Simulation summary

DFT-PBEsol predicts that Gd6TaO12 in R-3 has a density of states within about 0.4 eV of the Fermi level of 0.260 states/eV per atom, a spin polarisation near the Fermi level of 94.37 % and a largest spin moment on one atom of 6.738 μB.

DFT-PBEsol predicts that orthorhombic TiLaO₃ ([001] axis strained uniaxially by +1.6%) has a density of states within about 0.4 eV of the Fermi level of 0.465 states/eV per atom, an energy relative to the unstrained cell of 1.508 meV/atom and a uniaxial stress, positive in tension of 2.628 GPa.

DFT (LDA) gives Pb₂Ni₂Np in I4/mmm a density of states within about 0.4 eV of the Fermi level of 2.254 states/eV per atom and a largest spin moment on one atom of 3.923 μB.

DFT-PBEsol predicts that Au₄PtCr₃ in P2/m has a density of states within about 0.4 eV of the Fermi level of 0.681 states/eV per atom, a shear modulus (Hill average) of 48.85 GPa, a Young's modulus (Hill average) of 133.1 GPa, a largest spin moment on one atom of 3.373 μB, a Poisson's ratio (Hill average) of 0.362 and a longitudinal speed of sound in a polycrystal of 3.847 km/s.

DFT-r2SCAN gives Al₃In₄N₂Sb₅ in R3m a density of states within about 0.4 eV of the Fermi level of 0.117 states/eV per atom.

DFT (LDA) predicts that Pt5SSe4Te5 in P3m1 (+1% biaxial strain in the (0001) plane) has a density of states within about 0.4 eV of the Fermi level of 0.370 states/eV per atom.

GAM gives Y6SiGe5 in C2 a density of states within about 0.4 eV of the Fermi level of 0.504 states/eV per atom.

DFT-PBEsol gives Zr3CrSi4C8 in P1 a density of states within about 0.4 eV of the Fermi level of 0.318 states/eV per atom, a spin polarisation near the Fermi level of 11.43 % and a largest spin moment on one atom of 0.423 μB.

DFT-PBEsol gives Y₂La₄Si₃Se₃ in C2/m a density of states within about 0.4 eV of the Fermi level of 0.417 states/eV per atom.

DFT-PBEsol gives PtZr₂SiGe in I4/m (in the unit cell of Ti₂PtSiGe) a density of states within about 0.4 eV of the Fermi level of 0.430 states/eV per atom.

DFT (LDA) gives MoCr₄N₃ in P6₃/mmc a density of states within about 0.4 eV of the Fermi level of 0.991 states/eV per atom and a largest spin moment on one atom of 1.742 μB.

DFT (LDA) gives Cu₄FeV in Cmmm a density of states within about 0.4 eV of the Fermi level of 0.735 states/eV per atom and a largest spin moment on one atom of 0.454 μB.

BEEF-vdW gives CoCu2Sb8 in P-1 a density of states within about 0.4 eV of the Fermi level of 0.431 states/eV per atom.

DFT-r2SCAN gives AlNi₁₂P₃ in P4/mmm ((100) plane strained biaxially by +0.8%) a density of states within about 0.4 eV of the Fermi level of 0.744 states/eV per atom, an energy relative to the unstrained cell of 1.233 meV/atom and a mean in-plane stress, positive in tension of 2.265 GPa.

DFT-HSE06 predicts that Sr3LiPd3 in Cmcm (+5.4% shear strain between [010] and [100]) has a density of states within about 0.4 eV of the Fermi level of 0.353 states/eV per atom, an energy relative to the unstrained cell of 5.066 meV/atom and a shear stress of 1.160 GPa.

DFT-r2SCAN gives RuNiCu₆Rh₄ in P1̄ a density of states within about 0.4 eV of the Fermi level of 1.004 states/eV per atom.